## NbW4Zr (space group F-43m, cubic)
DFT (r2SCAN) results
interband imaginary permittivity ε″ at 0.5 eV: 17
interband imaginary permittivity ε″ at 0.75 eV: 17
interband imaginary permittivity ε″ at 1 eV: 19
interband imaginary permittivity ε″ at 1.25 eV: 24
interband imaginary permittivity ε″ at 1.5 eV: 32
interband imaginary permittivity ε″ at 2 eV: 33